{"formula": "SnSi3C2Ge2", "sg": "Pmm2", "xc": "PET-OMAD-S (machine-learned potential)", "remark": "doubtful: it relaxed to a cell whose proportions differ from the given one's by over 8%; without LO-TO splitting", "highest zone-center phonon [cm-1]": 669}